At the DFT-HSE06 level, Cd6S2SeTe3 in Cm, no. 8 (+2% biaxial strain in the (001) plane) shows a calculated energy gap of 1.3 eV.
At the AM05 level, La4InSbSe2 in P2/m, no. 10 shows a calculated energy gap of 0.0 eV.
According to HSEsol, Ba2YAgO4 in P4/mmm (at 20 GPa) has a calculated energy gap of 2.4 eV.
At the HSE03 level, Cu8InSn2 in C2/m, no. 12 shows a calculated energy gap of 0.0 eV.
At the r2SCAN+D3(BJ) level, LaH2I in R-3m, no. 166 shows a calculated energy gap of 2.6 eV.
According to DD-r2SCANH, Rb2ZrI3Br3 in R-3m has a calculated energy gap of 4.0 eV.
At the B3PW91 level, SrMoSe4 in I41/amd shows a calculated energy gap of 1.7 eV.
In the lab, NbB2 (phase not stated) shows a band gap of 0 eV (metallic, no gap). According to PBEsol+DMFT, niobium diboride (NbB2) in P63/mmc, no. 194 has a calculated energy gap of 0.0 eV.
At the DFT-HSE06 level, Ti2Ir4Ni2B in I4/mmm, no. 139 shows a calculated energy gap of 0.0 eV.
According to OFR2, Re2MoSe4Te2 in P3m1, no. 156 has a calculated energy gap of 0.0 eV.
At the DD-RSH-CAM+SOC level, C6H14N2O10 in P-1, no. 2 shows a calculated energy gap of 7.5 eV.
At the DFT-HSE06 level, KNa2Au3AsP in Cm, no. 8 (Cm order) shows a calculated energy gap of 0.6 eV.
At the AM05 level, Ti4PdCu in P4/mmm, no. 123 shows a calculated energy gap of 0.0 eV.
At the DFT (LDA) level, NaSrGeNbO6 in F-43m, no. 216 (on the lattice of NaSrSnNbO6) shows a calculated energy gap of 2.2 eV.
According to MS-PBEl, Rb2TiWN4 in I-4 (on the lattice of K2TiWN4) has a calculated energy gap of 2.0 eV.
According to HSE06+D3, Hf2Te3SeCl4 in Cm, no. 8 (on the lattice of Hf2Te3SCl4) has a calculated energy gap of 1.0 eV.